Simulation summary

formula, expt., theory, remark, result
δ-hafnium dihydride, -, DFT (PBE), doubtful, softest optical mode frequency at q = 0 (negative if unstable) 1050 cm-1
face-centered cubic gold, "C44 42 GPa (fcc, 298 K)", DFT-LDA, -, C44 39.35 GPa